Calculated properties

| formula | space group | theory | bulk modulus K [GPa] |
|---|---|---|---|
| tetragonal ordered Ti0.5Zr0.5GeAs | P4mm | r2SCAN | 119 |
| tetragonal SnCu2Au2 | I4mm | MACE-MPA-0 (machine-learned potential) | 100 |
| Cu2HgIn2SeS4 | Cm | PBEsol | 69 |
| tetragonal ordered In0.2Al0.8P | I-4m2 | HSE06 | 86 |
| tetragonal CdCuAgSiSe4 | I-4 | PBEsol | 64 |
| YPdRhGe2 | I-4m2 | HSE06 | 131 |
| tetragonal ZnY4Ge3 | P4/mmm | PBEsol | 74 |
| tetragonal ordered WVGe1.5Si2.5 | P4mm | SevenNet-l3i5 (machine-learned potential) | 220 |